DFT results

Calculations on the (100) surface of TiAu3 (I4/mmm) (8.5 Å film) with DFT-PBE yield a net magnetic moment of 0.1 μB per atom.
With DFT (LDA), we obtain for a WC-type niobium(III) nitride(11-20) slab (10.2 Å film) a surface energy of 3.4 J/m².
Calculations on Hf replacing Y (Hf_Y) in M-yttrium orthotantalate (C2/c) (1 in 4) with DFT-PBE yield a lattice constant a of 6.922 Å, a lattice constant b of 10.91 Å, a lattice constant c of 5.073 Å, a mean distance from the doped site to its 8 nearest neighbours of 2.239 Å and a change in volume per atom of -3.205 %.
Calculations on a GaAlN2(11-20) slab (P3m1) (6.3 Å film) with HSE06@PBE yield a calculated band gap of 3.4 eV.
With DFT (LDA), we obtain for HfTiC2 (R-3m) a volume of 11 Å³ per atom.
Calculations on a neutral vacant Bi site (Va_Bi) (site 2 of 3) in ScGeBi3Te7 (P3m1) (36-atom cell, from the pure elements) with r²SCAN+rVV10 (remark: doubtful) yield a formation energy of 2.2 eV.
Calculations on a Ca2Ti2MnO8(110) slab (C2/m) (15.6 Å film) with optB88-vdW yield an electron affinity of 3.7 eV.
Calculations on Se replacing Sb (Se_Sb) in In3P2Sb (P3m1) (1 in 4) with DFT-PBE yield a calculated gap between filled and empty levels of 0.000 eV.
With DFT-PBE, we obtain for a LaFeSi(100) slab (P4/nmm) (12.1 Å film) (remark: doubtful) a density of states within about 0.2 eV of the Fermi level of 1.159 states/eV per atom.
With DFT-PBEsol, we obtain for a neutral Al-on-Sc antisite defect (Al_Sc) (site 2 of 2) in Sc2YAlO6 (Cm) (30-atom cell, from the pure elements) a formation energy of 1.7 eV.
Calculations on NbMoS4 (Cm) with PBE+D3(BJ) yield a lattice constant a of 11.82 Å, a lattice constant b of 3.233 Å, a lattice constant c of 5.609 Å, a density of 4.976 g/cm³, a mean distance to the nearest neighbour of 2.415 Å and a β of the conventional cell of 99.09 °.
Calculations on a Si9C(11-20) slab (R3m) (3.7 Å film) with DFT-r2SCAN (remark: doubtful: it includes the strain energy of another functional's geometry) yield a surface energy of 0.9 J/m².